Calculated properties

Ba2CoO6U (Fm-3m, No. 225) / MACE-MPA-0 (machine-learned potential) / volume: 15.2 Å³ per atom